Formula & Space group & System & Method & ΔV/V [%] \\
\hline
alpha-GeTe & R3m & at 3 GPa & r2SCAN & -7.311 \\
B11 TiCu & - & at a pressure of 3 GPa & PBE & -2.167 \\
tetragonal Ag₅FBr₄ & I4/mmm, #139 & at a pressure of 3 GPa & PBEsol & -5.173 \\
Ba2SbNbTe6 & P-3m1 & at 3 GPa & PBEsol & -7.894 \\
trigonal ordered Sn₀.₄₃₇₅Ge₀.₁₂₅Si₀.₄₃₇₅ & P3m1, #156 & at a pressure of 3 GPa & r2SCAN & -4.365 \\
tetragonal MgLaYO₄ & I4mm, #107 & at a pressure of 2 GPa & r2SCAN & -1.257 \\
argutite (GeO₂) & - & at a pressure of 3 GPa & PBEsol & -1.279 \\
rhombohedral Ba₂LaRuO₆ & R3̄, #148 & at a pressure of 2.5 GPa & PBE & -1.962 \\
tetragonal Sr₂ZrTiO₆ & P4mm, #99 & at a pressure of 4 GPa & PBEsol & -2.549 \\
rhombohedral LiMoSO & R3m, #160 & at a pressure of 10 GPa & PBEsol & -7.904 \\
tetragonal Pb₂NiN₂ & I4/mmm, #139 & at a pressure of 8 GPa & rev-vdW-DF2 & -11.73 \\
hexagonal SrZrRu₆Si₄ & P6/mmm, #191 & at a pressure of 8 GPa & PBEsol & -3.715 \\
tetragonal La₂RuAlO₆ & P4/mmm, #123 & at a pressure of 7.5 GPa & PBEsol & -3.243 \\
rhombohedral LaAlO₃ & - & at a pressure of 12 GPa & PBEsol & -5.292 \\
hexagonal CoSb₆Te₂ & P6̄2m, #189 & at a pressure of 3 GPa & LDA & -4.748 \\
trigonal MgSnPbBr₆ & P312, #149 & at a pressure of 6 GPa & PBEsol & -12.69 \\